DFT results

We ran r2SCAN+rVV10 on the band of the Al-O stretch of OH bonded to two Al (4 modes per cell) at the reacting site after the step O-H* + MoOCl4 → O-MoOCl3* + HCl on hydroxylated alpha-Al₂O₃ (0001) carrying 15.3 × 10¹⁴ bridging OH/cm² (1.4 nm² surface cell) (remark: the product may have lower forms; less sure, as it couples to atoms that were held) and found that its contrib. of named motion to band is 68 %.